| formula | space group | method | energy of formation [eV/atom] |
|---|---|---|---|
| BeLiSi | #194 | r²SCAN | 0.01 |